Simulation summary

## Ca4 Ir1(001) surface (I41/amd), 4.0 Å thick layer
r2SCAN+SOC results
remark: doubtful: it includes the strain energy of another functional's geometry
surface energy: 0.5 J/m²

## Co1 Pd2(001) surface (Immm), 4.0 Å thick layer
DFT (r2SCAN) results
surface energy: 1.8 J/m²

## Li4BaBi2 (R-3m), (11-20) surface, 12.1 Å film
DFT (PBEsol) results
surface energy: 0.6 J/m²

## ScPd6Ga2 (C2/m), (010) surface, 9.0 Å film
PET-OMat-S (machine-learned potential) results
remark: doubtful: the cells may differ in a second way, such as a distortion that only some of them made, so their differences needn't come from the stated change
surface energy: 1.0 J/m²